Simulation summary

a free-standing (001) film of 6 cation layers cut from antipolar orthorhombic (Pbca) HfO2, indexed on a 10.0 × 5.2 × 5.0 Å cell, bare, doped with 2 Gd for Hf and 1 O vacancy per 52 Å² cell, dopants in the outermost cation layer; one-shot HSE06 on r2SCAN+rVV10 orbitals and geometries (remark: the same calculation in r2SCAN+rVV10 missed its lab check; includes a rearrangement of a face with the dopants in the middle); segregation energy E<sub>seg</sub> relative to the centre of the film (negative if favourable): -0.636 eV per Gd
substrate-free ZrO<sub>2</sub> film with a thickness of 6 cation layers, cut parallel to the (111) plane of the polar Pca21 crystal, polar c axis, 1 OH⁻ and 1 H⁺ on the positive and negative faces respectively, doping 2 Gd_Zr and 1 O vacancy per 46 Å², dopants at the negative-face surface cation layer; PBEsol on r2SCAN+rVV10 geometries (remark: the same calculation in r2SCAN+rVV10 missed its lab check; includes a lasting rearrangement of the host; the doped film is only metastable with the dopants in the middle); segregation energy E<sub>seg</sub> relative to the centre of the film (negative if favourable): -0.603 eV per Gd
unsupported (-111) nanosheet comprising 6 cationic layers of m-Hf<sub>0.5</sub>Zr<sub>0.5</sub>O<sub>2</sub> (P21/c), Hf and Zr in alternate planes, with 2 H2O taken up on each face, doped with 2 Gd for Hf and 1 O vacancy per 44 Å² cell, dopants in the outermost cation layer at the face with the higher vacuum level before doping; PBEsol on r2SCAN+rVV10 geometries (remark: the same calculation in r2SCAN+rVV10 missed its lab check); segregation energy E<sub>seg</sub> relative to the centre of the film (negative if favourable): -0.867 eV per Gd